Calculated properties

Au1 I2 Rb1 in P6$_{3}$/mmc
functional: PET-OMAD-S (machine-learned potential)
shear modulus (Hill average): 2.67 GPa
Young's modulus (Hill average): 7.37 GPa
elastic constant C11: 12.20 GPa
elastic constant C12: 9.16 GPa
elastic constant C13: 8.57 GPa
elastic constant C33: 18.75 GPa